## CaO$_{6}$TeTi in No. 14, (100) facet
r2SCAN results
surface energy: 1.06 J/m²

## MnO$_{48}$V$_{16}$Zn$_{7}$ in No. 12, (010) facet
r2SCAN results
surface energy: 0.89 J/m²

## Ca4NiAu3 in Cm, (110) surface, no spin
r2SCAN results
surface energy: 0.68 J/m²

## NiPd$_{2}$Pt$_{2}$ in No. 139, (001) facet
r2SCAN results
surface energy: 1.75 J/m²

## Lu$_{2}$O$_{4}$S$_{5}$ThZn$_{4}$ in No. 119, (103) facet
r2SCAN results
remark: perhaps lowered by a distortion
surface energy: 0.83 J/m²

## In$_{2}$S$_{2}$Se$_{2}$Zn in No. 216, (331) facet
r2SCAN results
remark: may be polar
surface energy: 0.46 J/m²

## Cd$_{2}$Nb$_{2}$O$_{7}$ (cadmium pyroniobate) in No. 109, (100) facet
r2SCAN results
surface energy: 1.14 J/m²

## Bi$_{2}$MgTe$_{4}$ in No. 227, (110) facet
r2SCAN+rVV10 results
surface energy: 0.43 J/m²